learned potential, on a structure that it relaxed and DFT didn't predicts that the (110) surface of Sr2MgWO6 [I4/m] has an OH adsorption energy from a machine learning potential (structure relaxed with that potential, not DFT) of 1.06 eV.